Q: What does vdW-DF-cx give for Li4AuBr5 (space group R3m, no. 160)?
A: The E_f is -1.4 eV per atom.